Calculated properties

K<sub>2</sub>SbNbO<sub>6</sub> (space group Pm), [100], [010] shear strain component = +4.5% / DFT-PBEsol (remark: doubtful: it relaxed to a cell whose proportions differ from the given one's by over 8%) / hole conductivity effective mass (directional harmonic mean) 1.215 m_e / strain energy per atom 7.998 meV/atom / shear stress τ 4.404 GPa
PbSnBr<sub>4</sub> (space group R-3m) / r2SCAN+rVV10 / hole conductivity effective mass (directional harmonic mean) 2.826 m_e
Tl<sub>2</sub>Ga<sub>2</sub>S<sub>3</sub>Se (space group Pm) / PBE+D3(BJ) / hole conductivity effective mass (directional harmonic mean) 1.496 m_e
Na<sub>5</sub>Sb<sub>5</sub>P<sub>6</sub>H<sub>2</sub> (space group Cm), [100], [010] shear strain component = +4.5% / DFT-PBE / hole conductivity effective mass (directional harmonic mean) 0.726 m_e / strain energy per atom 1.670 meV/atom / shear stress τ 0.500 GPa
hexagonal boron nitride, under biaxial strain of +1% in the (0001) plane, other dimensions fixed / non-SCC DFTB+LJ (tight binding) (remark: doubtful) / hole conductivity effective mass (directional harmonic mean) 0.990 m_e
Ca<sub>4</sub>GeN<sub>4</sub> (space group P2<sub>1</sub>/c) / r2SCAN+D3(BJ)-ATM / hole conductivity effective mass (directional harmonic mean) 1.218 m_e
14H-SiC (space group P3m1), -0.8% uniaxial strain along [1-100] / DFT-PBEsol / hole conductivity effective mass (directional harmonic mean) 0.751 m_e / strain energy per atom 0.975 meV/atom / tension-positive uniaxial stress -3.732 GPa; vs experiment: unstrained SiC (α, hexagonal, P63mc): hole mass 1 m_e
GeSi<sub>5</sub>N<sub>8</sub> (space group Pm) / DFT-PBEsol / hole conductivity effective mass (directional harmonic mean) 1.060 m_e
lonsdaleite (C) (space group P63/mmc) / PBEsol+D3 / hole conductivity effective mass (directional harmonic mean) 0.454 m_e; vs experiment: C (diamond, Fd-3m): hole mass 1.1 m_e (single crystal, effective mass from Hall data, natural p-type, Hall measurements)
HfSnSi<sub>2</sub>O<sub>8</sub> (space group Pm), +2% equibiaxial strain in (001) / DFT-PBEsol / hole conductivity effective mass (directional harmonic mean) 1.682 m_e / strain energy per atom 7.896 meV/atom / average in-plane normal stress (+ tensile, − compressive) 6.537 GPa
K<sub>2</sub>CaC<sub>2</sub>O<sub>6</sub> (space group R-3m), -0.5% equibiaxial strain in (0001) / SCAN (remark: doubtful) / hole conductivity effective mass (directional harmonic mean) 2.235 m_e
GaAl<sub>2</sub>N<sub>3</sub> (space group P6<sub>3</sub>mc), [1-100], [0001] shear strain component = +3.6% / PBE+D4 / hole conductivity effective mass (directional harmonic mean) 0.779 m_e
Bi2AlFeO6 (space group R3) / WC (remark: not the ground state; doubtful) / hole conductivity effective mass (directional harmonic mean) 4.117 m_e
ScCu2GaO4 (space group P-3m1) / DFT-PBEsol (remark: doubtful) / hole conductivity effective mass (directional harmonic mean) 1.333 m_e
Ti5SiN8 (space group F-43m), +2% biaxial strain in the (001) plane, other dimensions held / DFT-PBEsol / hole conductivity effective mass (directional harmonic mean) 0.576 m_e
GeSiO<sub>4</sub> (space group P-6m2), at a pressure of 4 GPa / DFT (r2SCAN) (remark: doubtful) / hole conductivity effective mass (directional harmonic mean) 1.835 m_e
LuScSi<sub>2</sub>O<sub>7</sub> (space group C2), -1.5% equibiaxial strain in (001) / DFT-PBEsol / hole conductivity effective mass (directional harmonic mean) 2.857 m_e / strain energy per atom 4.193 meV/atom / average in-plane normal stress (+ tensile, − compressive) -3.580 GPa
TaSbO<sub>5</sub> (space group I4mm), at a pressure of 5 GPa / DFT-PBE (remark: doubtful) / hole conductivity effective mass (directional harmonic mean) 1.530 m_e
BaCaAsI (space group Pmm2) / DFT-PBE (remark: doubtful) / hole conductivity effective mass (directional harmonic mean) 1.086 m_e
AlIn<sub>2</sub>GaN<sub>4</sub> (space group Cm), [010], [100] shear strain component = +0.75% / DFT-PBE / hole conductivity effective mass (directional harmonic mean) 0.274 m_e / strain energy per atom 0.164 meV/atom / shear stress τ 0.521 GPa
MnSiCO (space group Cm), +0.75% equibiaxial strain in (001) / DFT-PBE / hole conductivity effective mass (directional harmonic mean) 1.220 m_e / maximum site-projected spin moment 4.078 μ_B / strain energy per atom 1.212 meV/atom / average in-plane normal stress (+ tensile, − compressive) 2.445 GPa
Y2Al3BN6 (space group P3m1) / DFT-PBEsol / hole conductivity effective mass (directional harmonic mean) 0.889 m_e
Pb<sub>2</sub>HfSnO<sub>6</sub> (space group Pmm2) / DFT-PBEsol / hole conductivity effective mass (directional harmonic mean) 0.641 m_e
Rb<sub>3</sub>CsCl<sub>3</sub>I (space group Pm-3m), +2% strain along [110], no Poisson relaxation / DFT-PBE / hole conductivity effective mass (directional harmonic mean) 1.531 m_e / strain energy per atom 0.848 meV/atom / tension-positive uniaxial stress 0.376 GPa
GaAlBN<sub>3</sub> (space group P-3m1) / DFT (LDA) / hole conductivity effective mass (directional harmonic mean) 0.523 m_e
PbSrTi<sub>2</sub>O<sub>6</sub> (space group P4mm), uniaxially strained by +1.5% along [110] / DFT-PBEsol (remark: doubtful) / hole conductivity effective mass (directional harmonic mean) 1.481 m_e
InGaAlP<sub>3</sub> (space group Cm), uniaxially strained by -1% along [010] / DFT-PBEsol / hole conductivity effective mass (directional harmonic mean) 0.246 m_e / strain energy per atom 0.810 meV/atom / tension-positive uniaxial stress -1.157 GPa
LiLaZrTiO6 (space group P2/m) / DFT (r2SCAN) (remark: doubtful) / hole conductivity effective mass (directional harmonic mean) 1.620 m_e
LiAgAu<sub>2</sub>Br<sub>8</sub> (space group P-1) / DFT (r2SCAN) / hole conductivity effective mass (directional harmonic mean) 1.752 m_e
Ag2HfWS6 (space group R3) / DFT (r2SCAN) / hole conductivity effective mass (directional harmonic mean) 0.794 m_e
MgZnCl<sub>4</sub> (space group P-4m2), uniaxially strained by +2% along [110] / DFT (LDA) / hole conductivity effective mass (directional harmonic mean) 1.639 m_e / strain energy per atom 0.326 meV/atom / tension-positive uniaxial stress 0.244 GPa
Ba<sub>2</sub>ZrPbO<sub>6</sub> (space group Fm-3m), +0.75% equibiaxial strain in (111) / DFT-PBEsol (remark: doubtful) / hole conductivity effective mass (directional harmonic mean) 1.261 m_e